First-principles data

rhombohedral BaPdAg2In4(10-10) surface (R-3m, no. 166), 5.4 Å film
functional: HSEsol
remark: doubtful: it includes the strain energy of another functional's geometry
surface energy: 0.77 J/m^2

monoclinic MoRu(100) surface (C2, no. 5), 10.5 Å film
functional: vdW-DF-cx
remark: doubtful: it includes the strain energy of another functional's geometry
surface energy: 3.35 J/m^2

hexagonal MnMoP2(11-20) surface (P6_3/mmc, no. 194), 4.8 Å film
functional: MACE-MPA-0 (machine-learned potential)
surface energy: 1.89 J/m^2

monoclinic Zr5NO2(100) surface (C2/c, no. 15), 10.1 Å film
functional: r2SCAN meta-GGA
surface energy: 2.30 J/m^2

Sr2SbBr (I41/amd), (100) surface, 9.7 Å film
functional: PET-OMAD-S (machine-learned potential)
surface energy: 0.33 J/m^2

L12 Pt3Sn (Pm-3m), (111) surface, 9.3 Å film
functional: HSE06 hybrid DFT
remark: doubtful: it includes the strain energy of another functional's geometry
surface energy: 1.51 J/m^2

CrPd2Au6 (C2/m), (010) surface, 7.9 Å film
functional: GGA-PBEsol
remark: not the ground state
surface energy: 1.48 J/m^2

tetragonal HfTiCu(110) surface (P4/nmm, no. 129), 6.5 Å film
functional: GGA-PBEsol
surface energy: 2.15 J/m^2

tetragonal Sc5GeTe4(100) surface (I4/m, no. 87), 9.1 Å film
functional: r2SCAN+D3(BJ)-ATM+SOC
remark: doubtful: it includes the strain energy of another functional's geometry
surface energy: 0.98 J/m^2

B2 LaTl(110) surface, 8.3 Å film
functional: HSE06 hybrid DFT
remark: doubtful: it includes the strain energy of another functional's geometry
surface energy: 0.83 J/m^2

tetragonal FePtCu2(110) surface (P4mm, no. 99), 5.7 Å film
functional: MACE-MPA-0 (machine-learned potential)
surface energy: 1.65 J/m^2

orthorhombic Zr6N2O(001) surface (Pnnm, no. 58), 14.6 Å film
functional: r2SCAN meta-GGA
surface energy: 2.24 J/m^2

rhombohedral Ta5Mo2(0001) surface (R-3m, no. 166), 13.0 Å film
functional: DFT-LDA
remark: doubtful: it includes the strain energy of another functional's geometry
surface energy: 3.54 J/m^2

Fe2CoPtB2 (Fmm2), (110) surface, 5.5 Å film
functional: HISS
remark: doubtful: it includes the strain energy of another functional's geometry
surface energy: 1.90 J/m^2

tetragonal SrZn2P2(101) surface (I4/mmm, no. 139), 11.2 Å film
functional: r2SCAN+D4
surface energy: 0.80 J/m^2

trigonal Ca2SnTe3(11-20) surface (P-3m1, no. 164), 13.4 Å film
functional: r2SCAN meta-GGA
surface energy: 0.50 J/m^2

orthorhombic TaPd2(010) surface (Immm, no. 71), 7.7 Å film
functional: r2SCAN+SOC
remark: doubtful: it includes the strain energy of another functional's geometry
surface energy: 2.61 J/m^2

Ta2MoMn (P4/mmm), (110) surface, 11.0 Å film
functional: LDA (VWN)
remark: doubtful: it includes the strain energy of another functional's geometry
surface energy: 3.10 J/m^2

Ti2TaNbC4 (P4mm), (110) surface, 4.4 Å film
functional: r2SCAN meta-GGA
surface energy: 1.89 J/m^2

tetragonal Ru2CoAl2(101) surface (I4/mmm, no. 139), 9.0 Å film
functional: HSE06 hybrid DFT
remark: doubtful: it includes the strain energy of another functional's geometry
surface energy: 2.63 J/m^2

orthorhombic HfPd6Zn5(010) surface (Cmmm, no. 65), 12.0 Å film
functional: PET-OMat-S (machine-learned potential)
surface energy: 1.13 J/m^2

monoclinic FeBi2F8(001) surface (C2/m, no. 12), 8.8 Å film
functional: HSE06 hybrid DFT
surface energy: 0.24 J/m^2

tetragonal VSn(110) surface (I4/mmm, no. 139), 9.0 Å film
functional: BEEF-vdW
remark: doubtful: it includes the strain energy of another functional's geometry
surface energy: 1.21 J/m^2

tetragonal RaAgPoF(101) surface (P4/nmm, no. 129), 8.4 Å film
functional: HSE06 hybrid DFT
surface energy: 0.36 J/m^2

trigonal Si4CGe3(11-20) surface (P3m1, no. 156), 7.4 Å film
functional: r2SCAN meta-GGA
surface energy: 0.65 J/m^2

tetragonal NbIr5Ga4(110) surface (P4/mmm, no. 123), 4.2 Å film
functional: GGA-PBEsol
surface energy: 2.22 J/m^2

Fe3Ni5 (R3m), (11-20) surface, 3.7 Å film
functional: r2SCAN meta-GGA
surface energy: 2.34 J/m^2

MgZrIrAl (F-43m), (110) surface, 11.3 Å film
functional: LDA (VWN)
remark: doubtful: it includes the strain energy of another functional's geometry
surface energy: 1.88 J/m^2

orthorhombic LaNi2Al5(010) surface (Immm, no. 71), 14.0 Å film
functional: r2SCAN meta-GGA
surface energy: 1.66 J/m^2

Hf2RuAu6 (C2/m), (001) surface, 12.4 Å film
functional: r2SCAN meta-GGA
surface energy: 1.48 J/m^2

orthorhombic BiF3(110) surface (Cmcm, no. 63), 13.7 Å film
functional: r2SCAN meta-GGA
surface energy: 0.39 J/m^2

SrRhCoAs2 (I-4m2), (100) surface, 5.9 Å film
functional: r2SCAN meta-GGA
remark: doubtful: it includes the strain energy of another functional's geometry
surface energy: 1.11 J/m^2